compound & symmetry & system & method & remark & result \\
\hline
Ba2AuIn3 & Cm, No. 8 & under biaxial strain of -3% in the (001) plane & r²SCAN & without LO-TO splitting & maximum zone-center phonon frequency (no LO-TO splitting) 153 cm^-1 \\
In2Si2Te3S3 & Cm & - & BEEF-vdW & - & atomic volume 29.1 Å^3/atom \\
AuBiS2 & R-3m, No. 166 & under biaxial strain of +0.75% in the (0001) plane & PET-OMat-S (machine-learned potential) & - & atomic volume 29.9 Å^3/atom \\
Zn6S2TeSe3 & P1, No. 1 & uniaxial strain ε = +1.5% along [001] & r²SCAN & - & atomic volume 22.6 Å^3/atom \\